Simulation summary

1. Y2Pd3AuZn10 in Cm: DFT (PBEsol) electronic DOS in a window of about ±0.4 eV centered on the Fermi energy 0.395 states/eV per atom
2. inverse Heusler Fe2CoGe, Ga atom occupying a Co lattice site (GaCo), substitution level 1/8: r2SCAN meta-GGA electronic DOS in a window of about ±0.4 eV centered on the Fermi energy 0.512 states/eV per atom, spin polarization P close to the Fermi level -21.75 %, net spin magnetic moment per cell 45.09 μB, largest single-site spin moment (m_max) 2.848 μB
3. AuAgBiSe3 in P21/m, neutral Ag vacancy, 24-atom cell: r2SCAN meta-GGA (remark: doubtful: the cells may differ in a second way, such as a distortion that only some of them made, so their differences needn't come from the stated change) electronic DOS in a window of about ±0.4 eV centered on the Fermi energy 0.129 states/eV per atom
4. Sr3Co2RhIr3Ge6 in F222, No. 22: r2SCAN meta-GGA electronic DOS in a window of about ±0.4 eV centered on the Fermi energy 0.347 states/eV per atom, mixing enthalpy with respect to I-4m2 SrRhIrGe2 and I-4m2 SrCoIrGe2 -1.527 meV atom⁻¹
5. Pt3In2 in P63/mmc, Si substituting for In (site 3 of 3), 1 in 16: r2SCAN meta-GGA electronic DOS in a window of about ±0.4 eV centered on the Fermi energy 0.214 states/eV per atom
6. tantalum tungsten molybdenum silicide Ta2W2MoSi10 in Fmm2, No. 42, vanadium atom occupying a Ta lattice site (site 1 of 2), substitution level 1/6: r²SCAN+SOC electronic DOS in a window of about ±0.4 eV centered on the Fermi energy 0.215 states/eV per atom
7. intermetallic Fe2CoGa in P4/mmm, No. 123, Pd atom occupying a Co lattice site (PdCo), substitution level 1/8: r2SCAN meta-GGA electronic DOS in a window of about ±0.4 eV centered on the Fermi energy 0.512 states/eV per atom, spin polarization P close to the Fermi level -30.87 %, net spin magnetic moment per cell 53.25 μB, largest single-site spin moment (m_max) 2.817 μB
8. intermetallic Sr2Rh3Pt in R-3m, No. 166: r2SCAN meta-GGA electronic DOS in a window of about ±0.4 eV centered on the Fermi energy 0.827 states/eV per atom
9. C15 NbCo2 in Fd-3m, No. 227, Ru atom occupying a Co lattice site (RuCo), substitution level 1/16: DFT (PBEsol) electronic DOS in a window of about ±0.4 eV centered on the Fermi energy 1.500 states/eV per atom
10. barium titanium ruthenium oxide Ba2TiRuO6 in P4/mmm, No. 123, neutral Ru on the Ti site (RuTi), supercell of 40 atoms: r2SCAN meta-GGA electronic DOS in a window of about ±0.4 eV centered on the Fermi energy 0.206 states/eV per atom, spin polarization P close to the Fermi level -58.99 %, net spin magnetic moment per cell 10.13 μB, largest single-site spin moment (m_max) 1.166 μB
11. MgHfPtPd in F-43m, neutral Pt-on-Mg antisite, 32-atom cell: DFT-LDA electronic DOS in a window of about ±0.4 eV centered on the Fermi energy 0.552 states/eV per atom
12. intermetallic ZrBi in P2_13, No. 198: DFT-LDA electronic DOS in a window of about ±0.4 eV centered on the Fermi energy 0.497 states/eV per atom